Si(OSiH3)2Cl-OSiH3 dissolved in water, bond at the dash intact, prior to any attack
functional: ωB97M-V/SMD//B3LYP-D4
Si-O Wiberg bond order (bond to the leaving group): 0.75
intrinsic atomic orbital charge on the central Si: 1.79 e
intrinsic atomic orbital charge on the leaving O: -1.01 e
HOMO energy: -11.166 eV
LUMO energy (may be a diffuse state): 0.632 eV

gaseous Ru(NMe2)2, name: bis(dimethylamido)ruthenium
functional: ωB97M-V//ωB97X-D3(BJ)
ground-state spin multiplicity: 3

Ru(10-15) slab with a CH3 adsorbate layer, A = 1.35 nm²
functional: rev-vdW-DF2
remark: at best metastable in rev-vdW-DF2
mean adsorption energy per adsorbate (negative if bound) (11.8 per nm²): -1.84 eV

4H-SiC, Al_Si–F_i center, 4H polytype, charge 0, Cs symmetry, atom: the defect's Al, with 1 F, 4 C and 3 Si as neighbours
functional: DFT-r2SCAN
on-site force constant (stiffest axis, with all other atoms held): 25.1 eV/Å²
on-site force constant (middle axis, with all other atoms held): 24.3 eV/Å²
on-site force constant (softest axis, with all other atoms held): 19.3 eV/Å²

dehydrated amorphous SiO2 surface exposing strained silicon atoms and bearing 1.4 free OH groups per square nanometer, C atom (in C5HF6O2; bonded to O and 2 C; one of 2 alike) of reacted hexafluoroacetylacetone (enol) (split into C5HF6O2 (on Si) and H (on O)), surface coverage 0.69 nm⁻²
functional: PBEsol ΔSCF on r2SCAN+rVV10 geometries
remark: not checked against measurements; one small patch, and a learned potential made the glass; the surface is metastable, as it has a lower form; other products may be lower
core-level C 1s binding-energy shift (relative to C bonded to O and 2 C in gaseous Hhfac, 1.31, 1.36 and 1.52 Å from its heavy neighbours): -0.62 eV

Y adsorbed on free-standing monolayer 1T-SnS2
functional: dielectric-dependent range-separated hybrid r2SCAN
remark: a further charge may be stable
most stable charge with Fermi level in mid gap: 1 e
highest stable charge: 2 e
lowest stable charge: -1 e

free pair of neutral argon and lutetium atoms, best candidate found for the electronic ground state
functional: scalar-relativistic r2SCAN
highest occupied orbital energy (2.2 Å apart): -2.34 eV
highest occupied orbital energy (2.4 Å apart): -2.37 eV
highest occupied orbital energy (2.6 Å apart): -2.37 eV
highest occupied orbital energy (2.8 Å apart): -2.44 eV
highest occupied orbital energy (3 Å apart): -2.49 eV
highest occupied orbital energy (3.25 Å apart): -2.53 eV

Cu2O(100) representing native copper oxide (bridging OH density 5.6 nm⁻²) versus a-SiO2 (OH density 4.1 nm⁻²), initial uptake of bis(cyclopentadienyl)ruthenium with no inhibitor, precursor partial pressure 10 Pa
functional: transition-state theory on HSE06-D3(BJ)//r2SCAN+rVV10 (no better than guessing on published processes)
remark: r2SCAN+rVV10 missed its lab check on sticking probabilities; first steps on ideal surfaces, not a film's selectivity; one patch of a glass that a learned potential made; the slab has a lower form; this approach missed its lab check on selectivity; uptake on oxidised Cu is rough
log10 of the uptake rate on oxidised Cu over that on SiO2 (150 °C): 6.6
log10 of the uptake rate on oxidised Cu over that on SiO2 (250 °C): 4.5
log10 of the uptake rate on oxidised Cu over that on SiO2 (350 °C): 3.2

HfO2/SiO2 gate stack on Si(110), O atom (bonded to 4 Hf at 2.08 to 2.41 Å; 3.5 Å into the amorphous HfO2 from the SiO2/HfO2 interface nearest the channel's lower face) in a stack
functional: DFT-HSE06
remark: one small model of the interface
intrinsic-atomic-orbital (IAO) charge of O (ground state): -0.78 e

amorphous 2:1:1 indium-gallium-zinc oxide, Ga atom (bonded to 4 O; 3.84 Å from the defect) at an O vacancy holding two H (charge +2; as one H on metal and a hydroxyl; the missing O was bonded to 1 In, 1 Ga and 1 Zn; nearest metals Ga at 1.8 Å, Zn at 2.1 Å, In at 2.1 Å, Ga at 3.0 Å and Zn at 3.6 Å)
functional: DFT-r2SCAN
remark: not checked against measurements; a learned potential made the glass; includes a lasting rearrangement of the glass; without the cell's charged background, about 0.2 eV higher per unit of positive charge; with the core hole its sign may differ
initial-state Ga 1s binding-energy shift (relative to its element's mean in the defect-free film): -0.05 eV
initial-state Ga 1s binding-energy shift (relative to the same atom without the defect): 0.11 eV

3R-stacked bilayer WSe2 (AbA BcB), ε_biaxial = -2%, registry given bottom first, anions in caps
functional: HSE06 on r2SCAN+rVV10 geometries
remark: not checked against measurements
valence band maximum relative to the vacuum above (at K): -5.411 eV
share of the valence band maximum on layer 1 from the bottom: 0.00 %
share of the valence band maximum on layer 2 from the bottom: 100 %
conduction band minimum relative to the vacuum above (at 0.55 of the way from Γ to K): -3.508 eV
share of the conduction band minimum on layer 1 from the bottom: 56 %
share of the conduction band minimum on layer 2 from the bottom: 44 %

amorphous 4:1:1 indium-gallium-zinc oxide, In atom (bonded to 4 O; to 5 O without the defect; 2.49 Å from the defect) at an O vacancy (charge +2; the missing O was bonded to 3 In and 1 Ga; nearest metals Ga at 1.6 Å, In at 2.1 Å, In at 2.5 Å, In at 2.8 Å and In at 3.3 Å)
functional: DFT-r2SCAN
remark: not checked against measurements; a learned potential made the glass; without the cell's charged background, about 0.2 eV higher per unit of positive charge; with the core hole its sign may differ
initial-state In 1s binding-energy shift (relative to its element's mean in the defect-free film): 0.53 eV
initial-state In 1s binding-energy shift (relative to the same atom without the defect): 0.36 eV